Computed values

r2SCAN+rVV10 gives CsCuCl2 [R-3m] an energy above the convex hull of 145 meV per atom, a cohesive energy E_c of 3.25 eV/atom and a theoretical density of 2.47 g/cm³.